We ran r2SCAN meta-GGA on CoNiTa4 (I422) (+1.5% uniaxial strain parallel to [001]) (remark: without LO-TO splitting) and found that its highest phonon wavenumber at q = 0 (without LO–TO splitting) is 320 cm⁻¹. When PbSnIn2 (I-4m2) is calculated with DFT-LDA (remark: without LO-TO splitting), the highest phonon wavenumber at q = 0 (without LO–TO splitting) is 104 cm⁻¹.